DFT results

| crystal | space group | case | method | remark | result |
|---|---|---|---|---|---|
| B1 Ni2 Pd6 | No. 47 | - | DFT-r2SCAN | - | atomic volume 13 Å3/atom |
| Fe17 Mg6 N1 O31 Zn1 | No. 1 | - | DFT-r2SCAN | - | magnetization M 0.3 Bohr magnetons per atom |
| Al1 Au2 Sn1 Th1 Y1 | No. 115 | - | HSEsol | - | calculated min. direct gap 0.43 eV; density ρ 9.60 g/cm^3; signed distance to the hull of all other phases (positive above) 64 meV/atom |
| F6 Hg1 S1 Si1 | No. 2 | - | DFT-HSE06 | - | calculated min. direct gap 1.92 eV; calculated band gap including spin-orbit coupling 1.91 eV |
| Ag1 Sb1 Te1 | No. 164 | - | r2SCAN+rVV10 | - | B0 44 GPa |
| Mn2Fe5GaN8 | Cm | (011) surface | DFT-r2SCAN | - | surface energy 1.4 J m-2 |
| Au3 Fe3 Mo1 Sn1 Zn1 | No. 99 | - | DFT-r2SCAN | - | atomic volume 16 Å3/atom |
| TiMnAuP | P4/nmm | - | r2SCAN+rVV10 | the magnetic order is undecided | magnetization M 0.1 Bohr magnetons per atom |
| Hf1 O11 Sc2 Si3 | No. 201 | - | DFT-r2SCAN | - | shear modulus μ 117 GPa; Young's modulus E 300 GPa |
| B3 O6 Sc1 | No. 146 | - | DFT-r2SCAN | - | magnetization M 0.0 Bohr magnetons per atom |
| F7 Pd1 Sc1 Zn1 | No. 2 | - | DFT-r2SCAN | - | magnetization M 0.0 Bohr magnetons per atom |
| F6 Hg2 Mn1 | No. 29 | - | r2SCAN+U+rVV10 | the magnetic order is undecided | max. atomic moment 4.21 Bohr magnetons; magnetization 0.00 T; absolute spin polarisation at the Fermi level 0.00 %; ferromagnetic stabilization energy relative to the lowest competing magnetic order -10 meV per magnetic atom |